DFT results

At the r2SCAN, Reuss's bound at 300 K level, ScHTe in P-6m2 shows a Reuss bulk modulus at 300 K by r2SCAN of 75 GPa.
According to r2SCAN, Reuss's bound at 300 K, zircon-type thorium germanate has a Reuss bulk modulus at 300 K by r2SCAN of 162 GPa. Measurements on ThGeO4 (I41/amd) find a bulk modulus of 186 GPa (zircon).
According to r2SCAN, Reuss's bound at 300 K, aluminum tetraoxycarbide in Cmc2_1 has a Reuss bulk modulus at 300 K by r2SCAN of 131.8 GPa.
At the r2SCAN, Reuss's bound at 300 K level, strontium hexafluorosilicate in R-3m shows a Reuss bulk modulus at 300 K by r2SCAN of 62 GPa.
According to r2SCAN, Reuss's bound at 300 K, LaRhSi3 in I4mm has a Reuss bulk modulus at 300 K by r2SCAN of 116.9 GPa.
According to r2SCAN, Reuss's bound at 300 K, CoP3 in Im-3 has a Reuss bulk modulus at 300 K by r2SCAN of 152.4 GPa. Experiment gives CoP3 (Im-3) a bulk modulus of 152 GPa (skutterudite).
According to r2SCAN, Reuss's bound at 300 K, AlB2-type TiB2 in P6/mmm has a Reuss bulk modulus at 300 K by r2SCAN of 248 GPa. Experiment gives TiB2 (P6/mmm) a bulk modulus of 240 GPa (hexagonal, from single-crystal elastic constants).
According to r2SCAN, Reuss's bound at 300 K, Yb2BeSi2O7 in P-42_1m has a Reuss bulk modulus at 300 K by r2SCAN of 113.8 GPa.